Q: What does our DFT code (PBEsol) give for 42 nm As-doped Si (4×10²⁰ cm⁻³) on B-doped Si (1×10¹⁸ cm⁻³) after annealing at 1250 °C for 0.002 s with 4 times the interstitial concentration?
A: The Rsh is 132 Ω/sq and the active surface dopant concentration Ns is 26.3 10¹⁹ cm⁻³.

Task: estimate the VASP (LDA) result for the Si junction formed by driving in P from a 30 nm, 5×10²⁰ cm⁻³ doped layer into a background of 6×10¹⁷ cm⁻³ In at 1250 °C for 0.002 s with the interstitial population scaled by 5.
Answer: Rsh 137 Ω/sq and active surface dopant concentration Ns 39.6 10¹⁹ cm⁻³

Q: What does our DFT code (PBEsol) give for 34 nm P-doped Si (4×10²⁰ cm⁻³) on B-doped Si (5×10¹⁸ cm⁻³) after annealing at 1150 °C for 0.001 s with 2.3 times the interstitial concentration?
A: The Rsh is 156 Ω/sq and the active surface dopant concentration Ns is 29.7 10¹⁹ cm⁻³.